First-principles data

monoclinic ZrO<sub>2</sub> (P2<sub>1</sub>/c), Sc-Hf pair (Sc<sub>Zr</sub>–Hf<sub>Zr</sub>), in the q = -1 charge state by r2SCAN meta-GGA -> mean Bader charge on 2 O atoms at 1.4 Å from the defect centre -1.35 e, mean Bader charge on 2 O atoms at 2.4 Å from the defect centre -1.30 e, mean Bader charge on 2 O atoms at 2.9 Å from the defect centre -1.36 e, O Bader charge (one atom, 3.0 Å from the defect center) -1.36 e, O Bader charge (one atom, 3.1 Å from the defect center) -1.35 e, mean Bader charge on 2 O atoms at 3.3 Å from the defect centre -1.29 e
bare α-Al<sub>2</sub>O<sub>3</sub> (0001) substrate, surface O atom (bonded to 3 Al, and to Sn of the adsorbate; 0.1 Å below the adsorbate-free surface's top heavy atom; one of 2 alike) beside intact adsorbed SnCl4, areal coverage of 0.73 per square nanometer by r2SCAN on r2SCAN+rVV10 geometries (remark: partly dissociated, with a bond stretched by over 18%; at best metastable, as a reacted form is lower) -> O Bader charge (ground state) -1.56 e, Bader charge on O in the core-hole state, including the charge of the hole -0.93 e